DFT results

Formula, Symmetry, Case, Functional, Remark, Result
WZnBa2O6, Fm-3m, +1.2% isotropic strain within the (110) plane, r²SCAN, -, energy difference ΔE with respect to the unstrained lattice 3.146 meV atom⁻¹; half-trace of the in-plane stress tensor (compression negative) 3.067 GPa
B2 NiMn, Pm-3m, +3% uniaxial strain along [001], MEAM (force field), -, energy difference ΔE with respect to the unstrained lattice -5.303 meV atom⁻¹; uniaxial normal stress (compression negative) -5.380 GPa
PdLiKCl6, P312, -2.4% isotropic strain within the (11-20) plane, PET-OMat-S (machine-learned potential), -, energy difference ΔE with respect to the unstrained lattice 2.324 meV atom⁻¹; half-trace of the in-plane stress tensor (compression negative) -0.573 GPa
AlSiCN, P3m1, -0.8% uniaxial strain along [11-20], PET-OMAD-S (machine-learned potential), -, energy difference ΔE with respect to the unstrained lattice 0.878 meV atom⁻¹; uniaxial normal stress (compression negative) -3.187 GPa
Al4CdAs4S, R3m, "+1.5% biaxial strain in (0001), no Poisson relaxation", GGA-PBEsol, -, energy difference ΔE with respect to the unstrained lattice 5.102 meV atom⁻¹; half-trace of the in-plane stress tensor (compression negative) 2.360 GPa
zinc-blende BP, -, under uniaxial strain of +1% in the [110] direction, WC, -, energy difference ΔE with respect to the unstrained lattice 1.210 meV atom⁻¹; uniaxial normal stress (compression negative) 3.728 GPa
In2Al2N2PAs, Pmm2, +2% isotropic strain within the (100) plane, MACE-MPA-0 (machine-learned potential), doubtful: it relaxed to a cell whose proportions differ from the given one's by over 8%, energy difference ΔE with respect to the unstrained lattice 5.451 meV atom⁻¹; half-trace of the in-plane stress tensor (compression negative) 2.478 GPa
In2Si2S3O3, P1, -2% uniaxial strain along [001], GGA-PBEsol, -, energy difference ΔE with respect to the unstrained lattice 1.837 meV atom⁻¹; uniaxial normal stress (compression negative) -1.709 GPa
wolframite InTaO4, P2/c, -1% biaxial strain in the (001) plane, r²SCAN, -, energy difference ΔE with respect to the unstrained lattice 2.347 meV atom⁻¹; half-trace of the in-plane stress tensor (compression negative) -3.150 GPa
ZnHg2Be2S5, I-4m2, under uniaxial strain of -1.2% in the [110] direction, r²SCAN, -, energy difference ΔE with respect to the unstrained lattice 0.509 meV atom⁻¹; uniaxial normal stress (compression negative) -0.686 GPa
InS, Pnnm, "-3.6% biaxial strain in (100), no Poisson relaxation", r²SCAN, -, energy difference ΔE with respect to the unstrained lattice 24.10 meV atom⁻¹; half-trace of the in-plane stress tensor (compression negative) -4.654 GPa
ordered Mg0.6Zn0.4O, R-3m, "+1.6% biaxial strain in (0001), no Poisson relaxation", rigid-ion Morse (force field), -, energy difference ΔE with respect to the unstrained lattice 6.081 meV atom⁻¹; half-trace of the in-plane stress tensor (compression negative) 6.277 GPa